Calculated properties

1. KBi2CuS4 in C2/m: r2SCAN+rVV10 total magnetic moment per atom 0.0 Bohr magnetons per atom
2. Sc₂O₃ in R3̄c, #167: r2SCAN+D4 total magnetic moment per atom 0.0 Bohr magnetons per atom
3. RhZn₂ in Cmcm, #63: GGA-PBEsol total magnetic moment per atom 0.0 Bohr magnetons per atom
4. Li₆Pt₇Al₁₆ in R3̄m, #166: r2SCAN meta-GGA total magnetic moment per atom 0.0 Bohr magnetons per atom
5. YCBr in C2/m, #12: GGA-PBEsol total magnetic moment per atom 0.0 Bohr magnetons per atom
6. Zr₂RuH in I4/mcm, #140: GGA-PBE total magnetic moment per atom 0.0 Bohr magnetons per atom
7. ThVN3 in Pmc21: r2SCAN meta-GGA total magnetic moment per atom 0.0 Bohr magnetons per atom
8. Pb₂BiCl in P6₃/mmc, #194: r2SCAN+rVV10 total magnetic moment per atom 0.0 Bohr magnetons per atom
9. Zr₂AlO in P6₃/mmc, #194: r2SCAN meta-GGA total magnetic moment per atom 0.0 Bohr magnetons per atom
10. CuBeP in F4̄3m, #216: HSE06 hybrid DFT total magnetic moment per atom 0.0 Bohr magnetons per atom
11. K₄Hf₃Se₁₄ in C2/c, #15: r2SCAN+rVV10 total magnetic moment per atom 0.0 Bohr magnetons per atom
12. Sr₂HfTiN₄ in P4mm, #99: r2SCAN meta-GGA total magnetic moment per atom 0.0 Bohr magnetons per atom
13. HfTe₃ in Pmmn, #59: rev-vdW-DF2 total magnetic moment per atom 0.0 Bohr magnetons per atom
14. NaYCu₂O₄ in P4/mmm, #123: r2SCAN meta-GGA total magnetic moment per atom 0.0 Bohr magnetons per atom
15. La₂BiTe in R3̄m, #166: r2SCAN meta-GGA total magnetic moment per atom 0.0 Bohr magnetons per atom
16. LuGaTe2 in Fd-3m: r2SCAN meta-GGA total magnetic moment per atom 0.0 Bohr magnetons per atom
17. SbF₃ in P2₁/m, #11: r2SCAN+D3 total magnetic moment per atom 0.0 Bohr magnetons per atom
18. TlPaO4 in R-3m: r2SCAN meta-GGA total magnetic moment per atom 0.0 Bohr magnetons per atom
19. MoC in I4₁md, #109: r2SCAN meta-GGA total magnetic moment per atom 0.0 Bohr magnetons per atom
20. KInS₂ in I4/mcm, #140: HSE06+D3 total magnetic moment per atom 0.0 Bohr magnetons per atom
21. NaMo2S4 in C2/m: r2SCAN meta-GGA total magnetic moment per atom 0.0 Bohr magnetons per atom
22. BaLuCuSe3 in Cmcm: GGA-PBE total magnetic moment per atom 0.0 Bohr magnetons per atom
23. HfAsTe in Immm: r2SCAN+D4 total magnetic moment per atom 0.0 Bohr magnetons per atom
24. SrScAs in I4/mmm, #139: r2SCAN+rVV10 total magnetic moment per atom 0.3 Bohr magnetons per atom